Li2GeTe2 (P-3m1) by r²SCAN+rVV10 => formation energy -0.64 eV/atom
BiF3 (Fm-3m) by DFT-r2SCAN => formation energy -2.39 eV/atom; vs experiment: formation enthalpy -910.4 kJ/mol (cubic, 298 K)